DFT results

- fluorinated Ia-3 In2O3(111) carrying 10.1 F per square nanometre, etch step *InF4 + HCl(g) → *InF4-Cl + H (on 1 F) (HCl splitting its H-Cl bond), 1.78 nm² surface cell: r2SCAN+rVV10 (remark: the surface has many forms, and lower ones may exist) In-Cl distance at the transition state (a bond that the reaction forms) 2.69 Å, scissile Cl–H bond length in the transition structure 1.33 Å